| formula | case | method | remark | length of the hop over the barrier [Å] | largest net move of an atom of the glass in the hop over the barrier [Å] | barrier of that single hop from its shallower side (at coarser settings) [eV] | barrier of that single hop from its deeper side (at coarser settings) [eV] |
|---|---|---|---|---|---|---|---|
| Ta2O5 in non-crystalline form | one triplet O2 molecule, at one cell's bottleneck, in a ring of 6 Ta and 6 O atoms, centred 1.67 Å from the nearest atom of the undisturbed glass, closest contact O to O 2.32 Å | r2SCAN+rVV10 | a learned potential made the glass; bonds of the glass change; the search can miss sites where the gas takes an electron or reacts | 2.9 | 0.4 | 0.07 | 0.50 |
| amorphous Si44O66 cell representing SiOₓ at x = 1.5 | one He atom, at one cell's bottleneck, in a ring of 7 Si and 6 O atoms, centred 2.16 Å from the nearest atom of the undisturbed glass, closest contact He to O 2.34 Å | r2SCAN+rVV10 | the glass is a bond-switching model | 5.6 | 0.0 | 0.29 | 0.35 |